Q: What does DFT (r2SCAN) give for Li2BeGeO4 (space group I-4)?
A: The distance to the next valence band is 0.08 eV.

Q: What does DFT (r2SCAN) give for CuRhO2 (space group P6_3/mmc)?
A: The distance to the next valence band is 0.00 eV.

Task: estimate the r2SCAN+rVV10 result for W3Se2S4 (space group P-6m2).
Answer: distance to the next valence band 0.09 eV

Task: estimate the r2SCAN+rVV10 result for Ca3CdBr8 (space group R-3m).
Answer: distance to the next valence band 0.05 eV